Computed values

When Sn₈AuNi (C222) is calculated with PET-OMat-S (machine-learned potential), the Hill shear modulus is 15.72 GPa and the VRH-averaged elastic modulus E is 42.65 GPa.